DFT (r2SCAN) predicts that an O atom (bonded to 3 In and 1 Ga; 2.63 Å from the defect) at an O vacancy (charge +2; the missing O was bonded to 3 In and 1 Ga; nearest metals In at 2.2 Å, In at 2.3 Å, Ga at 2.4 Å, In at 2.5 Å and In at 3.3 Å) in a-In–Ga–Zn–O with cation ratio In:Ga:Zn = 2:1:1 (remark: not checked against measurements; a learned potential made the glass; without the cell's charged background, about 0.2 eV higher per unit of positive charge; with the core hole its sign may differ) has an initial-state O 1s binding-energy shift (relative to its element's mean in the defect-free film) of 1.29 eV and an initial-state O 1s binding-energy shift (relative to the same atom without the defect) of 0.69 eV.
DFT (r2SCAN) predicts that an O atom (bonded to 1 In, 1 Ga and 1 Zn; 3.60 Å from the defect) at interstitial H (charge +1; as a hydroxyl; nearest metals Zn at 2.6 Å, In at 2.6 Å, In at 2.7 Å, Zn at 2.9 Å and Ga at 3.2 Å) in amorphous InGaZnO₄ generated with a cooling rate of 270 K/ps (remark: not checked against measurements; a learned potential made the glass; includes a lasting rearrangement of the glass; without the cell's charged background, about 0.2 eV higher per unit of positive charge; with the core hole its sign may differ) has an initial-state O 1s binding-energy shift (relative to its element's mean in the defect-free film) of 0.19 eV and an initial-state O 1s binding-energy shift (relative to the same atom without the defect) of 0.14 eV.
DFT (r2SCAN) predicts that an O atom (bonded to 4 Zn; 2.85 Å from the defect) at an O vacancy holding two H (charge 0; as two H on metals; the missing O was bonded to 2 In and 2 Zn; nearest metals Zn at 1.9 Å, In at 2.2 Å, In at 2.5 Å, Zn at 2.7 Å and Zn at 3.6 Å) in amorphous oxide of In and Zn in the atomic ratio 1:5 (remark: not checked against measurements; a learned potential made the glass; with the core hole its sign may differ) has an initial-state O 1s binding-energy shift (relative to its element's mean in the defect-free film) of -0.30 eV and an initial-state O 1s binding-energy shift (relative to the same atom without the defect) of -0.46 eV.
DFT (r2SCAN) predicts that an O atom (bonded to 4 In; 2.32 Å from the defect) at interstitial H (charge +1; as a hydroxyl; nearest metals In at 2.3 Å, In at 2.5 Å, In at 2.8 Å, In at 2.8 Å and In at 2.8 Å) in amorphous oxide of In and Ga in the atomic ratio 2:1 (remark: not checked against measurements; a learned potential made the glass; without the cell's charged background, about 0.2 eV higher per unit of positive charge; with the core hole its sign may differ) has an initial-state O 1s binding-energy shift (relative to its element's mean in the defect-free film) of -0.26 eV and an initial-state O 1s binding-energy shift (relative to the same atom without the defect) of 0.01 eV.
DFT (r2SCAN) gives an O atom (bonded to 4 In; 3.53 Å from the defect) at interstitial H (charge +1; as a hydroxyl; nearest metals In at 2.8 Å, Zn at 2.8 Å, In at 2.9 Å, Ga at 3.4 Å and In at 3.7 Å) in amorphous In-Ga-Zn oxide (In:Ga:Zn = 10:1:1) (remark: not checked against measurements; a learned potential made the glass; includes a lasting rearrangement of the glass; without the cell's charged background, about 0.2 eV higher per unit of positive charge; with the core hole its sign may differ) an initial-state O 1s binding-energy shift (relative to its element's mean in the defect-free film) of -0.08 eV and an initial-state O 1s binding-energy shift (relative to the same atom without the defect) of -0.02 eV.
DFT (r2SCAN) predicts that an O atom (bonded to 1 In, 1 Ga and 1 Zn; 2.38 Å from the defect) at an O vacancy holding two H (charge +2; as one H on metal and a hydroxyl; the missing O was bonded to 2 In, 1 Ga and 1 Zn; nearest metals Zn at 2.0 Å, In at 2.2 Å, In at 2.3 Å, Ga at 2.5 Å and In at 3.4 Å) in a-In–Ga–Zn–O with cation ratio In:Ga:Zn = 1:2:1 (remark: not checked against measurements; a learned potential made the glass; without the cell's charged background, about 0.2 eV higher per unit of positive charge; with the core hole its sign may differ) has an initial-state O 1s binding-energy shift (relative to its element's mean in the defect-free film) of 0.20 eV and an initial-state O 1s binding-energy shift (relative to the same atom without the defect) of 0.18 eV.
DFT (r2SCAN) predicts that an O atom (bonded to 2 In and 2 Ga; 2.80 Å from the defect) at an O vacancy (charge +2; the missing O was bonded to 1 In and 2 Ga; nearest metals In at 1.8 Å, Ga at 2.2 Å, Ga at 2.5 Å, In at 3.2 Å and Ga at 3.5 Å) in amorphous In-Ga-Zn oxide (In:Ga:Zn = 1:4:1) (remark: not checked against measurements; a learned potential made the glass; includes a lasting rearrangement of the glass; without the cell's charged background, about 0.2 eV higher per unit of positive charge; with the core hole its sign may differ) has an initial-state O 1s binding-energy shift (relative to its element's mean in the defect-free film) of 0.23 eV and an initial-state O 1s binding-energy shift (relative to the same atom without the defect) of 0.41 eV.
DFT (r2SCAN) predicts that an O atom (bonded to 1 In and 2 Ga; 2.74 Å from the defect) at interstitial H (charge -1; as a hydroxyl; nearest metals In at 2.6 Å, In at 2.6 Å, Ga at 2.7 Å, In at 2.7 Å and Ga at 3.0 Å) in a-In–Ga–Zn–O with cation ratio In:Ga:Zn = 3:2:1 (remark: not checked against measurements; a learned potential made the glass; it may ionize in a larger cell; metals trap two of the electrons, and in HSE06 such forms are almost never as stable as charge +1; without the cell's charged background, about 0.2 eV higher per unit of positive charge; with the core hole its sign may differ) has an initial-state O 1s binding-energy shift (relative to its element's mean in the defect-free film) of 0.16 eV and an initial-state O 1s binding-energy shift (relative to the same atom without the defect) of -0.37 eV.
DFT (r2SCAN) gives an O atom (bonded to 2 Ga and 1 Zn; 2.60 Å from the defect) at an O vacancy holding two H (charge 0; as two H on metals; the missing O was bonded to 2 Ga and 1 Zn; nearest metals Ga at 1.7 Å, Zn at 1.8 Å, Ga at 2.1 Å, Ga at 3.0 Å and Ga at 3.3 Å) in amorphous oxide of Ga and Zn in the atomic ratio 2:1 (remark: not checked against measurements; a learned potential made the glass; with the core hole its sign may differ) an initial-state O 1s binding-energy shift (relative to its element's mean in the defect-free film) of 0.33 eV and an initial-state O 1s binding-energy shift (relative to the same atom without the defect) of -0.25 eV.
DFT (r2SCAN) predicts that an O atom (of a hydroxyl; neighbours Zn at 2.04 Å (which has 5 O), Ga at 2.10 Å (5 O), Zn at 2.15 Å (5 O); H at 0.973 Å; 0.97 Å from the defect) at interstitial H (charge -1; as a hydroxyl; nearest metals Zn at 2.5 Å, Ga at 2.5 Å, Zn at 2.6 Å, Ga at 2.7 Å and Zn at 2.8 Å) in a-In–Ga–Zn–O with cation ratio In:Ga:Zn = 1:1:2 (remark: not checked against measurements; a learned potential made the glass; metals trap two of the electrons, and in HSE06 such forms are almost never as stable as charge +1; includes a lasting rearrangement of the glass; without the cell's charged background, about 0.2 eV higher per unit of positive charge; with the core hole its sign may differ) has an initial-state O 1s binding-energy shift (relative to its element's mean in the defect-free film) of -0.12 eV and an initial-state O 1s binding-energy shift (relative to the same atom without the defect) of 0.27 eV.
DFT (r2SCAN) gives an O atom (bonded to 3 In; 3.60 Å from the defect) at an O vacancy holding two H (charge +2; as one H on metal and a hydroxyl; the missing O was bonded to 1 Ga and 3 Zn; nearest metals Zn at 1.9 Å, Zn at 2.0 Å, Zn at 2.3 Å, Ga at 3.1 Å and Zn at 3.4 Å) in a-In–Ga–Zn–O with cation ratio In:Ga:Zn = 2:1:3 (remark: not checked against measurements; a learned potential made the glass; without the cell's charged background, about 0.2 eV higher per unit of positive charge; with the core hole its sign may differ) an initial-state O 1s binding-energy shift (relative to its element's mean in the defect-free film) of -0.06 eV and an initial-state O 1s binding-energy shift (relative to the same atom without the defect) of 0.33 eV.
DFT (r2SCAN) gives an O atom (neighbours In at 2.14 Å (which has 5 O), In at 2.14 Å (6 O), In at 2.16 Å (6 O); 2.52 Å from the defect) at interstitial H (charge -1; as H on metal; nearest metals Zn at 1.6 Å, In at 2.2 Å, Zn at 2.4 Å, In at 3.1 Å and Zn at 3.1 Å) in amorphous oxide of In and Zn in the atomic ratio 1:2 (remark: not checked against measurements; a learned potential made the glass; usually not the lowest form at this charge; without the cell's charged background, about 0.2 eV higher per unit of positive charge; with the core hole its sign may differ) an initial-state O 1s binding-energy shift (relative to its element's mean in the defect-free film) of -0.55 eV and an initial-state O 1s binding-energy shift (relative to the same atom without the defect) of -0.76 eV.
DFT (r2SCAN) predicts that an O atom (bonded to 2 In and 1 Ga; 3.26 Å from the defect) (the lower in shift of 2 such) at two interstitial H from a split H2 (charge 0; as one H on metal and a hydroxyl; the metals nearest to either H are In at 1.9 Å, In at 2.4 Å, Ga at 2.4 Å, In at 2.5 Å and In at 2.9 Å) in amorphous oxide of In and Ga in the atomic ratio 3:1 (remark: not checked against measurements; a learned potential made the glass; with the core hole its sign may differ) has an initial-state O 1s binding-energy shift (relative to its element's mean in the defect-free film) of -0.07 eV and an initial-state O 1s binding-energy shift (relative to the same atom without the defect) of -0.06 eV.
DFT (r2SCAN) predicts that an O atom (neighbours Ga at 1.80 Å (which has 4 O), Ga at 1.82 Å (4 O), Zn at 1.97 Å (5 O)) in amorphous oxide of Ga and Zn in the atomic ratio 5:1 (pristine, quenched model 7) (remark: not checked against measurements; a learned potential made the glass) has an initial-state O 1s binding-energy shift (relative to its element's mean in the defect-free film) of -0.43 eV.
DFT (r2SCAN) predicts that an O atom (bonded to 2 In and 1 Ga; 3.31 Å from the defect) at interstitial H (charge -1; as a hydroxyl; nearest metals Ga at 2.5 Å, In at 2.5 Å, In at 2.7 Å, In at 2.7 Å and In at 2.8 Å) in amorphous In-Ga oxide (In:Ga = 1:1) (remark: not checked against measurements; a learned potential made the glass; it may ionize in a larger cell; metals trap two of the electrons, and in HSE06 such forms are almost never as stable as charge +1; includes a lasting rearrangement of the glass; without the cell's charged background, about 0.2 eV higher per unit of positive charge; with the core hole its sign may differ) has an initial-state O 1s binding-energy shift (relative to its element's mean in the defect-free film) of -0.04 eV and an initial-state O 1s binding-energy shift (relative to the same atom without the defect) of 0.08 eV.
DFT (r2SCAN) predicts that an O atom (bonded to 3 Ga; to 1 In and 2 Ga without the defect; 3.96 Å from the defect) at an O vacancy (charge +2; the missing O was bonded to 3 Ga; nearest metals Ga at 2.1 Å, Ga at 2.4 Å, Ga at 3.0 Å, Ga at 3.1 Å and Ga at 3.6 Å) in amorphous In-Ga oxide (In:Ga = 1:5) (remark: not checked against measurements; a learned potential made the glass; includes a lasting rearrangement of the glass; without the cell's charged background, about 0.2 eV higher per unit of positive charge; with the core hole its sign may differ) has an initial-state O 1s binding-energy shift (relative to its element's mean in the defect-free film) of 0.16 eV and an initial-state O 1s binding-energy shift (relative to the same atom without the defect) of 0.34 eV.
DFT (r2SCAN) gives an O atom (bonded to 2 Ga and 1 Zn; 2.64 Å from the defect) at an O vacancy (charge +2; the missing O was bonded to 3 Ga and 1 Zn; nearest metals Ga at 2.1 Å, Ga at 2.3 Å, Ga at 2.3 Å, Zn at 2.4 Å and Ga at 3.0 Å) in a-In–Ga–Zn–O with cation ratio In:Ga:Zn = 1:3:2 (remark: not checked against measurements; a learned potential made the glass; without the cell's charged background, about 0.2 eV higher per unit of positive charge; with the core hole its sign may differ) an initial-state O 1s binding-energy shift (relative to its element's mean in the defect-free film) of 0.47 eV and an initial-state O 1s binding-energy shift (relative to the same atom without the defect) of 0.62 eV.
DFT (r2SCAN) predicts that an O atom (bonded to 4 Zn; 2.60 Å from the defect) at an O vacancy holding one H (charge -1; as H on metal; the missing O was bonded to 1 Ga and 3 Zn; nearest metals Zn at 1.5 Å, Ga at 1.7 Å, Zn at 2.0 Å, Zn at 2.3 Å and Ga at 3.5 Å) in amorphous In-Ga-Zn oxide (In:Ga:Zn = 1:3:6) (remark: not checked against measurements; a learned potential made the glass; metals trap two of the electrons, and in HSE06 such forms are almost never as stable as charge +1; without the cell's charged background, about 0.2 eV higher per unit of positive charge; with the core hole its sign may differ) has an initial-state O 1s binding-energy shift (relative to its element's mean in the defect-free film) of 0.12 eV and an initial-state O 1s binding-energy shift (relative to the same atom without the defect) of -0.34 eV.
DFT (r2SCAN) gives an O atom (bonded to 2 In and 1 Zn; 1.50 Å from the defect) at interstitial H (charge +1; as a hydroxyl; nearest metals In at 2.4 Å, Zn at 2.5 Å, In at 2.6 Å, In at 2.7 Å and In at 3.0 Å) in a-In–Ga–Zn–O with cation ratio In:Ga:Zn = 5:1:6 (remark: not checked against measurements; a learned potential made the glass; without the cell's charged background, about 0.2 eV higher per unit of positive charge; with the core hole its sign may differ) an initial-state O 1s binding-energy shift (relative to its element's mean in the defect-free film) of -0.22 eV and an initial-state O 1s binding-energy shift (relative to the same atom without the defect) of 0.24 eV.
DFT (r2SCAN) gives an O atom (bonded to 2 Ga and 1 Zn; 2.85 Å from the defect) at an O vacancy holding two H (charge +2; as one H on metal and a hydroxyl; the missing O was bonded to 1 In and 2 Ga; nearest metals Ga at 1.9 Å, In at 1.9 Å, Ga at 3.1 Å, Ga at 3.2 Å and Ga at 3.6 Å) in a-In–Ga–Zn–O with cation ratio In:Ga:Zn = 2:3:1 (remark: not checked against measurements; a learned potential made the glass; includes a lasting rearrangement of the glass; without the cell's charged background, about 0.2 eV higher per unit of positive charge; with the core hole its sign may differ) an initial-state O 1s binding-energy shift (relative to its element's mean in the defect-free film) of 0.37 eV and an initial-state O 1s binding-energy shift (relative to the same atom without the defect) of 0.07 eV.
DFT (r2SCAN) predicts that an O atom (bonded to 1 In and 3 Zn; 2.86 Å from the defect) at an O vacancy (charge +2; the missing O was bonded to 4 In; nearest metals In at 2.6 Å, In at 2.7 Å, In at 2.7 Å, In at 2.8 Å and Zn at 3.4 Å) in amorphous oxide of In and Zn in the atomic ratio 1:1 (remark: not checked against measurements; a learned potential made the glass; includes a lasting rearrangement of the glass; without the cell's charged background, about 0.2 eV higher per unit of positive charge; with the core hole its sign may differ) has an initial-state O 1s binding-energy shift (relative to its element's mean in the defect-free film) of -0.20 eV and an initial-state O 1s binding-energy shift (relative to the same atom without the defect) of 0.10 eV.
DFT (r2SCAN) predicts that an O atom (bonded to 1 In and 2 Zn; 2.65 Å from the defect) at an O vacancy holding one H (charge -1; as H on metal; the missing O was bonded to 3 In and 1 Zn; nearest metals In at 2.0 Å, Zn at 2.2 Å, In at 2.3 Å, In at 2.3 Å and Ga at 3.0 Å) in a-In–Ga–Zn–O with cation ratio In:Ga:Zn = 3:1:1 (remark: not checked against measurements; a learned potential made the glass; it may ionize in a larger cell; metals trap two of the electrons, and in HSE06 such forms are almost never as stable as charge +1; includes a lasting rearrangement of the glass; without the cell's charged background, about 0.2 eV higher per unit of positive charge; with the core hole its sign may differ) has an initial-state O 1s binding-energy shift (relative to its element's mean in the defect-free film) of -0.12 eV and an initial-state O 1s binding-energy shift (relative to the same atom without the defect) of 0.21 eV.
DFT (r2SCAN) predicts that an O atom (bonded to 2 In and 1 Ga; 2.90 Å from the defect) at an O vacancy (charge 0; the missing O was bonded to 2 In and 1 Ga; nearest metals Ga at 1.5 Å, In at 1.8 Å, In at 2.3 Å, Ga at 3.4 Å and Ga at 3.4 Å) in amorphous In-Ga oxide (In:Ga = 1:2) (remark: not checked against measurements; a learned potential made the glass; with the core hole its sign may differ) has an initial-state O 1s binding-energy shift (relative to its element's mean in the defect-free film) of -0.34 eV and an initial-state O 1s binding-energy shift (relative to the same atom without the defect) of -0.07 eV.
DFT (r2SCAN) predicts that an O atom (bonded to 1 Ga and 3 Zn; 2.55 Å from the defect) (the lower in shift of 2 such) at an O vacancy with one H 2.4 Å away (charge -1; as H on metal; the missing O was bonded to 4 Zn; the metals nearest to the vacant site are Zn at 1.6 Å, Zn at 1.6 Å, Zn at 1.8 Å, Zn at 2.3 Å and Zn at 3.2 Å) in amorphous oxide of Ga and Zn in the atomic ratio 1:5 (remark: not checked against measurements; a learned potential made the glass; the structure isn't a minimum in HSE06; it may ionize in a larger cell; metals trap two of the electrons, and in HSE06 such forms are almost never as stable as charge +1; without the cell's charged background, about 0.2 eV higher per unit of positive charge; with the core hole its sign may differ) has an initial-state O 1s binding-energy shift (relative to its element's mean in the defect-free film) of -0.18 eV and an initial-state O 1s binding-energy shift (relative to the same atom without the defect) of -0.14 eV.
DFT (r2SCAN) predicts that an O atom (bonded to 2 In and 1 Zn; 3.74 Å from the defect) at interstitial H (charge -1; as H on metal; nearest metals Zn at 1.7 Å, In at 2.1 Å, In at 2.2 Å, In at 3.0 Å and In at 3.0 Å) in amorphous oxide of In and Zn in the atomic ratio 2:1 (remark: not checked against measurements; a learned potential made the glass; usually not the lowest form at this charge; without the cell's charged background, about 0.2 eV higher per unit of positive charge; with the core hole its sign may differ) has an initial-state O 1s binding-energy shift (relative to its element's mean in the defect-free film) of -0.48 eV and an initial-state O 1s binding-energy shift (relative to the same atom without the defect) of -0.04 eV.
DFT (r2SCAN) gives an O atom (bonded to 1 Ga and 3 Zn; 3.72 Å from the defect) at an O vacancy holding one H (charge -1; as H on metal; the missing O was bonded to 3 In; nearest metals In at 1.9 Å, In at 2.2 Å, In at 2.2 Å, Zn at 3.5 Å and Zn at 3.5 Å) in a-In–Ga–Zn–O with cation ratio In:Ga:Zn = 3:1:2 (remark: not checked against measurements; a learned potential made the glass; it may ionize in a larger cell; metals trap two of the electrons, and in HSE06 such forms are almost never as stable as charge +1; includes a lasting rearrangement of the glass; without the cell's charged background, about 0.2 eV higher per unit of positive charge; with the core hole its sign may differ) an initial-state O 1s binding-energy shift (relative to its element's mean in the defect-free film) of -0.15 eV and an initial-state O 1s binding-energy shift (relative to the same atom without the defect) of 0.12 eV.
DFT (r2SCAN) predicts that an O atom (bonded to 1 Ga and 2 Zn; 3.89 Å from the defect) at interstitial H (charge -1; as a hydroxyl; nearest metals Zn at 2.5 Å, Ga at 2.5 Å, Zn at 2.6 Å, Ga at 2.7 Å and Zn at 2.8 Å) in amorphous oxide of Ga and Zn in the atomic ratio 1:2 (remark: not checked against measurements; a learned potential made the glass; it may ionize in a larger cell; metals trap two of the electrons, and in HSE06 such forms are almost never as stable as charge +1; without the cell's charged background, about 0.2 eV higher per unit of positive charge; with the core hole its sign may differ) has an initial-state O 1s binding-energy shift (relative to its element's mean in the defect-free film) of -0.37 eV and an initial-state O 1s binding-energy shift (relative to the same atom without the defect) of 0.10 eV.
DFT (r2SCAN) predicts that an O atom (bonded to 1 In and 3 Zn; 3.78 Å from the defect) at an O vacancy (charge +2; the missing O was bonded to 2 In, 1 Ga and 1 Zn; nearest metals Ga at 1.6 Å, Zn at 1.9 Å, In at 2.5 Å, In at 2.7 Å and In at 3.3 Å) in a-In–Ga–Zn–O with cation ratio In:Ga:Zn = 2:1:2 (remark: not checked against measurements; a learned potential made the glass; includes a lasting rearrangement of the glass; without the cell's charged background, about 0.2 eV higher per unit of positive charge; with the core hole its sign may differ) has an initial-state O 1s binding-energy shift (relative to its element's mean in the defect-free film) of -0.03 eV and an initial-state O 1s binding-energy shift (relative to the same atom without the defect) of 0.23 eV.
DFT (r2SCAN) predicts that an O atom (bonded to 3 Ga; 3.62 Å from the defect) at an O vacancy holding one H (charge -1; as H on metal; the missing O was bonded to 3 Ga; nearest metals Ga at 1.7 Å, Ga at 1.9 Å, Ga at 2.1 Å, Ga at 3.1 Å and Ga at 3.3 Å) in a-Ga₂O₃ (remark: not checked against measurements; a learned potential made the glass; metals trap two of the electrons; includes a lasting rearrangement of the glass; without the cell's charged background, about 0.2 eV higher per unit of positive charge; with the core hole its sign may differ) has an initial-state O 1s binding-energy shift (relative to its element's mean in the defect-free film) of 0.44 eV and an initial-state O 1s binding-energy shift (relative to the same atom without the defect) of 0.27 eV.
DFT (r2SCAN) gives an O atom (neighbours Ga at 1.83 Å (which has 4 O), Zn at 1.91 Å (4 O), Zn at 1.94 Å (3 O); 3.03 Å from the defect) at an O vacancy (charge 0; the missing O was bonded to 1 Ga and 2 Zn; nearest metals Ga at 1.5 Å, Zn at 1.6 Å, Zn at 1.8 Å, Zn at 2.9 Å and Zn at 3.8 Å) in amorphous oxide of Ga and Zn in the atomic ratio 1:1 (remark: not checked against measurements; a learned potential made the glass; with the core hole its sign may differ) an initial-state O 1s binding-energy shift (relative to its element's mean in the defect-free film) of -0.75 eV and an initial-state O 1s binding-energy shift (relative to the same atom without the defect) of 0.20 eV.